crystal & symmetry & system & method & length of lattice vector a [angstrom] & b-axis length [angstrom] & cell length c [angstrom] & mean distance between the dopant and its 3 nearest neighbours [angstrom] & atomic volume change ΔΩ/Ω$_0$ [%] \\
\hline
ordered W$_{0.4}$Mo$_{0.6}$S$_{0.6}$Se$_{1.4}$ & No. 8 & substitutional chlorine on the sulfur site (site 3 of 3), sublattice concentration 1/6 & r2SCAN+D3(BJ) & 13.00 & 3.267 & 14.72 & 2.529 & 0.350 \\